Simulation summary

r2SCAN gives Ga diffusing interstitially in titanium monosilicide (Pnma) (setting with b shortest and a longest) a net atomic charge of Ga from Bader analysis, lowest-energy state of -0.64 e, a μ(Ga) in the lowest-energy state of 0 μB, a ΔV_rel (ground state) of 20.3 Å³, a d_min(Ga-Si) in the lowest-energy configuration of 2.35 angstrom and a d_min(Ga-Ti) in the lowest-energy configuration of 2.59 angstrom.